First-principles data

Calculations on the Si$_{\mathrm{Hf}}$–C$_{\mathrm{O}}$ pair in HfZrO$_4$ [Pc] (polar orthorhombic phase, Hf and Zr in alternate (001) planes, charge +1, spin 1/2, on the O site with 2 Hf and 1 Zr at a mean 2.11 Å, about C1 symmetry, nucleus: Zr with 7 O at 2.02 to 2.87 Å and 1 C at 2.45 Å, 2.45 Å from the atom with the most spin) with r2SCAN on HSE06 geometries (remark: the sign means little, as η is near 1) yield a ⁹¹Zr quadrupole coupling constant C$_Q$ of 31.3 MHz.